Computed values

Ca₃LuNP₂ (Immm) was studied in r2SCAN meta-GGA, where its electron effective mass equals 0.26 electron masses.